{"compound": "TiMo3S2Se6", "space_group": "Cm", "method": "r²SCAN+D3(BJ)", "unit-cell parameter a [Å]": 26.03, "unit-cell parameter b [Å]": 3.299, "c [Å]": 5.748}
{"compound": "Sc5Si2Bi", "space_group": "Fmmm", "method": "DFT (r2SCAN)", "unit-cell parameter a [Å]": 10.34, "unit-cell parameter b [Å]": 10.35, "c [Å]": 12.74}
{"compound": "Ge2Si", "space_group": "P-3m1", "system": "C at the Si position (next to 3 Ge and 1 Si), 1 out of 12", "method": "DFT (r2SCAN)", "unit-cell parameter a [Å]": 3.915, "c [Å]": 19.14, "avg. dopant–NN distance (4 neighbors) [Å]": 2.080, "volume change per atom [%]": -2.882}
{"compound": "Sn2Si3", "space_group": "I-4m2", "method": "DFT (r2SCAN)", "unit-cell parameter a [Å]": 4.161, "c [Å]": 29.64}